Calculated properties

At the PBEsol level, SnAlO$_{3}$ [No. 162] shows a long-wavelength refractive index (mean over directions) of 2.031. According to PBEsol, BaMgTe2 [R-3m] has a long-wavelength refractive index (mean over directions) of 2.785. According to PBEsol, YCsO$_{2}$ [No. 166] has a long-wavelength refractive index (mean over directions) of 2.040 and a birefringence (extraordinary less ordinary index) of -0.050. At the PBEsol level, Ag$_{2}$BeI$_{4}$ [No. 121] shows a long-wavelength refractive index (mean over directions) of 2.188 and a birefringence (extraordinary less ordinary index) of 0.005. According to PBEsol, Al$_{4}$In$_{3}$P$_{7}$ [No. 160] has a long-wavelength refractive index (mean over directions) of 3.050. At the PBEsol level, CsAuO [Cmcm] (remark: doubtful: two programs disagree under PBEsol) shows a long-wavelength refractive index (mean over directions) of 1.972. At the r2SCAN level, ilmenite-type ZnGeO$_{3}$ (biaxially strained by +3% in the (11$\bar{2}$0) plane) shows a long-wavelength refractive index (mean over directions) of 2.011. According to PBEsol, SnHfSi$_{2}$O$_{8}$ [No. 119] has a long-wavelength refractive index (mean over directions) of 2.006 and a birefringence (extraordinary less ordinary index) of 0.036.